When the formation of RuCl₃ and CH₃Cl from RuCl₄ and CH₃ via gas-phase abstraction is calculated with PBE0-D3(BJ)//ωB97X-D3(BJ) (remark: the same calculation in ωB97M-V missed its lab check on activation energies; a ground state's spin is unsure), the activation enthalpy at 298 K (from separated reactants, doublet path) is -41.7 kJ/mol.